When HgTl [Pm-3m] (r2SCAN structure) is calculated with PBEsol + Boltzmann transport with a constant mean free path (remark: the same calculation in r2SCAN missed its lab check), the ordinary low-field Hall coefficient RH at 295 K (negative for electrons) is -2.73 ×10⁻¹⁰ m³/C. We ran r²SCAN+rVV10//rev-vdW-DF2 on CHCHCHCHCO on Rh(111) (remark: the same calculation in rev-vdW-DF2 missed its lab check; the slab's lower magnetic state isn't used) and found that its E_form (ref. CH4(g), H2O(g), H2(g)) is 4.92 eV.